Crystal & Space group & measured & Theory & Result \\
\hline
Cs$_{2}$TaNBr$_{4}$ & P4mm & - & HSEsol & calculated lowest direct bandgap 2.41 eV; ρ 4.68 g/cm^3; energy relative to competing phases 156 meV atom⁻¹ \\
SrMg$_{2}$O$_{3}$ & Cmcm & - & r2SCAN & calculated lowest direct bandgap 4.34 eV \\
Li$_{2}$Mn$_{2}$GeO$_{5}$ & Cmc2$_{1}$ & - & HSE06 & calculated lowest direct bandgap 2.21 eV \\
Ru$_{2}$VO$_{6}$ & P2$_{1}$/c & - & r2SCAN+U & calculated lowest direct bandgap 0.15 eV \\
MgScCl$_{4}$ & P-3m1 & - & HSE06 & calculated lowest direct bandgap 1.47 eV \\
InPaO$_{4}$ & C2/c & - & HSE06 & calculated lowest direct bandgap 4.62 eV \\
MgSiO$_{3}$ & P6$_{3}$/mmc & MgSiO3 (enstatite, Pbca): band gap = 8.8 eV (300 K, normal-incidence specular reflectance) & HSE06 & calculated lowest direct bandgap 5.68 eV \\
InW$_{2}$N$_{5}$ & P4$_{2}$/mnm & - & r2SCAN & calculated lowest direct bandgap 0.89 eV \\
BeGa$_{2}$GeN$_{4}$ & Pc & - & r2SCAN & calculated lowest direct bandgap 2.99 eV \\
Sr$_{3}$RuO$_{5}$ & C2/c & - & HSE06 & calculated lowest direct bandgap 1.97 eV; ρ 5.63 g/cm^3 \\
SrNiO(BO$_{3}$) & Pnma & - & r2SCAN+U & calculated lowest direct bandgap 1.30 eV \\
Rb$_{3}$Nb$_{2}$S$_{11}$ & P2$_{1}$/c & - & HSEsol & calculated lowest direct bandgap 2.42 eV; ρ 3.02 g/cm^3; energy relative to competing phases 6 meV atom⁻¹ \\
Ti$_{2}$OsO$_{6}$ & P2$_{1}$/c & - & r2SCAN+U & calculated lowest direct bandgap 0.41 eV \\
InOF & Pmmn & - & HSE06 & calculated lowest direct bandgap 3.34 eV \\
ordered Ba$_{0.5}$Sr$_{1.5}$Si & Pmn2$_{1}$ & - & HSE06 & calculated lowest direct bandgap 0.55 eV \\
Zr2SbO6 & Cc & - & HSE06 & calculated lowest direct bandgap 3.13 eV; calculated fundamental gap including spin–orbit effects 3.13 eV \\